First-principles data

- clean Ir(111), surface Ir atom (bonded to 9 Ir, and to Br of the adsorbate; 0.1 Å above the adsorbate-free surface's top heavy atom) beside intact adsorbed HBr, coverage 0.98 per nm²: PBEsol ΔSCF on r²SCAN+rVV10 geometries (remark: at best metastable, as a reacted form is lower) BE(Ir 4f7/2) relative to the Fermi edge with single-line experimental calibration 60.54 eV, Ir 4f7/2 core-level shift with respect to the substrate line -0.27 eV